Computed values

* aqueous conversion of [In(C2H8N2)2(H2O)2]³⁺ (octahedral, singlet, ligand bound by 4 amine N) to [In(C2H8N2)(C2H9N2)(OH)(H2O)2]³⁺ (octahedral, singlet, ligand bound by 3 amine N, protonated at amine N), balanced by liquid water; ligand, in any protonation state: ethylenediamine: LC-ωPBE-D3(BJ)/SMD//B3LYP-D4 with no outer waters (remark: not checked against measurements) standard Gibbs energy change at 25 °C 21.1 kJ/mol
* monoclinic hafnium oxide, mercury at the hafnium position (Hg_Hf), M_tot = 1 μ_B at q = +1, M_tot = 0 μ_B at q = 0: DD-r²SCAN (remark: the host also self-traps holes; such barriers missed their lab check, and real ones can be far lower) classical capture barrier from the configuration-coordinate curves (hole capture at charge 0) 0.17 eV, Marcus capture barrier (hole capture at charge 0) 0.03 eV